Computed values

Crystal  Symmetry  expt.  Theory  Result
K2IrClF5  Cmcm  -  DFT (r2SCAN)  E_f -2.2 eV per atom
thallium monotelluride (TlTe)  I4/mcm  density 8.42 g/cm³ (tetragonal)  DFT (r2SCAN)  crystal density 8.17 g cm⁻³; signed distance to the hull of all other phases (positive above) -2 meV/atom; cohesive energy Ec 2.46 eV per atom; DOS at the Fermi level 0.30 per eV per atom
K6Te5  R-3  -  DFT (PBE)  E_f -0.9 eV per atom
KTaN2  I-42d  -  DFT (r2SCAN)  E_f -1.1 eV per atom
Li2YScO4  I-4m2  -  r²SCANh  calculated band gap Eg 5.6 eV
NaCaAl4  F-43m  -  DFT (r2SCAN)  net magnetization 0.0 Bohr magnetons per atom
Li5NBr2  P4/mmm  -  r²SCAN+rVV10  net magnetization 0.0 Bohr magnetons per atom
BaCdH4  I-42m  -  DFT (r2SCAN)  V/N 18 Å3/atom